Simulation summary

Within M11, InBiO4 (P2/c) (+3% biaxial strain in the (001) plane) (remark: doubtful) is found to have a theoretical Eg (direct) of 6.138 eV.
Within HSE, trigonal Ag2Se2Sr (P-3m1, #164) is found to have a volume of 25 A^3/atom.
Within HSE, tetragonal CoTa3W2 (P4/mmm, #123) is found to have a theoretical band gap Eg of 0.0 eV.
Ir2P2TeS (P21) was studied in HSE, where its volumetric mass density equals 10.03 g/cm³, its mean nearest-neighbour (NN) spacing equals 2.323 Å, its a-axis lattice constant equals 5.850 Å, its b-axis length equals 5.857 Å, its lattice parameter c equals 5.857 Å and its β (conventional cell) equals 91.51 degrees.
hexagonal As2NbZr (P63mc, #186) was studied in SevenNet-l3i5 (machine-learned potential), where its G_Hill equals 44.27 GPa, its Hill Young's modulus EH equals 119.7 GPa, its elastic stiffness c11 equals 161.4 GPa, its elastic stiffness c12 equals 102.6 GPa, its elastic stiffness c13 equals 132.0 GPa and its elastic stiffness c33 equals 184.4 GPa.
Within HISS, orthorhombic C4HfNb3 (Cmmm, #65) is found to have an average DOS within approximately ±0.2 eV of the Fermi level of 0.252 states/eV per atom, a G_Hill of 243.0 GPa, a Hill Young's modulus EH of 583.7 GPa, a Poisson's ratio (Voigt–Reuss–Hill average) of 0.201, a longitudinal acoustic velocity (polycrystalline average) of 8.350 km s⁻¹ and a speed of sound (shear waves, polycrystal) of 5.107 km s⁻¹.
Within HSE, cubic ordered Mg0.25Cd0.75S (P-43m, #215) is found to have a theoretical band gap Eg of 2.7 eV.
Within GGA-PBEsol, trigonal CsF6NaSe (P312, #149) ((0001)-plane biaxial strain: +2%, cell clamped out of plane) is found to have a strain energy of 2.455 meV atom⁻¹ and a ⟨σ∥⟩ (tension positive) of 0.926 GPa.
Within r²SCAN, tetragonal InRhTi4 (P4/mmm, #123) is found to have a volume of 17 A^3/atom.
Within LDA, monoclinic CGe2Si4Sn (Cm, #8) ((001) biaxial strain, ε = -4.5%) is found to have a ⟨σ∥⟩ (tension positive) of -7.427 GPa.
L12 InPt3 (+2.25% uniaxial strain parallel to [111]) was studied in PET-OMAD-S (machine-learned potential) (remark: without LO-TO splitting), where its highest-frequency Γ mode without LO–TO splitting equals 184 cm-1.
ScNi2Si2 (I4/mmm) was studied in PET-OMAD-S (machine-learned potential), where its elastic stiffness c44 equals 75.30 GPa, its Poisson's ratio (Voigt–Reuss–Hill average) equals 0.335, its longitudinal acoustic velocity (polycrystalline average) equals 6.420 km s⁻¹, its speed of sound (shear waves, polycrystal) equals 3.197 km s⁻¹ and its ΘD (elastic) equals 447.9 K.